[DFT (r2SCAN)] Cu6GeMoS8 (space group No. 186): nearest-neighbour Ge–S distance = 2.25 Å, nearest-neighbour Mo–S distance = 2.25 Å, nearest-neighbour Cu–S distance = 2.28 Å
[r²SCAN+U] BaCoSiO4 (space group No. 173): magnetic moment = 0.00 μ_B/atom
[DFT (r2SCAN)] Zr6Ni16Ga7 (space group Fm-3m): N(E_F) = 0.75 per eV per atom
[DFT (r2SCAN)] MoPd9Ag2 (space group No. 123): average QTAIM charge of Mo = 1.10 e, average QTAIM charge of Pd = -0.15 e, average QTAIM charge of Ag = 0.14 e
[DFT (r2SCAN)] ordered Ba0.25Sr0.375Ca0.375 (space group No. 155): average QTAIM charge of Ba = 0.62 e, average QTAIM charge of Sr = 0.62 e, average QTAIM charge of Ca = -1.04 e
[DFT (r2SCAN)] MgRh4Zn2In (space group No. 123): main component V_zz of the EFG tensor at Mg = 0.10 ×10²¹ V/m², quadrupole asymmetry parameter for magnesium = 0.00, unsigned quadrupole coupling constant (QCC) of Mg = 0.470 MHz, highest-frequency Mg NQR line = 0.141 MHz, main component V_zz of the EFG tensor at In = 0.41 ×10²¹ V/m², quadrupole asymmetry parameter for indium = 0.00
[DFT (r2SCAN)] Pd8As2Te (space group C2/m): n(Te 5s) per atom summed over filled states = 1.7, occupied Te 5s band center relative to the Fermi level = -12.55 eV, n(Te 5p) per atom summed over filled states = 4.0, occupied Te 5p band center relative to the Fermi level = -4.95 eV
[DFT (r2SCAN)] LaMgNi8B2 (space group No. 191): compression modulus = 162 GPa
[DFT (r2SCAN)] URh2Ge2 (space group No. 139): ratio of absorption cross-section to particle volume for a small sphere suspended in water at wavelengths of 400 to 700 nm = 17 μm²/μm³, ratio of absorption cross-section to particle volume for a small sphere suspended in water at wavelengths of 700 to 1350 nm = 4.9 μm²/μm³
[DFT (r2SCAN)] TlV2S4 (space group No. 44): hull distance = 31 meV per atom, cohesive energy of the solid = 4.31 eV atom⁻¹, mass density = 4.91 g/cm3, spin-orbit-corrected formation energy per atom = -0.973 eV atom⁻¹
[r²SCAN+rVV10] KCaSnCl5 (space group C2/c): n(K 3p) per atom summed over filled states = 6.0, centre of gravity of the occupied K 3p states with respect to the top of the valence band = -12.44 eV, n(Sn 5s) per atom summed over filled states = 1.9, centre of gravity of the occupied Sn 5s states with respect to the top of the valence band = -4.44 eV, n(Sn 5p) per atom summed over filled states = 1.4, n(Cl 3p) per atom summed over filled states = 5.6
[DFT (r2SCAN)] Ca4ScGa5 (space group No. 123): N(E_F) = 0.42 per eV per atom
[DFT (r2SCAN)] Sc2Zn2Ga3 (space group No. 63): ratio of absorption cross-section to particle volume for a small sphere suspended in water at wavelengths of 400 to 700 nm = 13 μm²/μm³, ratio of absorption cross-section to particle volume for a small sphere suspended in water at wavelengths of 700 to 1350 nm = 4.2 μm²/μm³
[hybrid DFT (HSE06)] Rb3Cu2HgCl9 (space group P-3m1): largest sphere-integrated Cu moment magnitude = 0.67 μ_B
[hybrid DFT (HSE06)] C12H24CdN10O10 (space group No. 2): calculated min. direct gap = 4.52 eV, calculated E_g (with SOC) = 4.52 eV
[DFT (r2SCAN)] Sc2HfP3 (space group C2/m): main component V_zz of the EFG tensor at Hf = -1.13 ×10²¹ V/m², quadrupole asymmetry parameter for hafnium = 0.02, unsigned quadrupole coupling constant (QCC) of Hf = 91.9 MHz, highest-frequency Hf NQR line = 19.7 MHz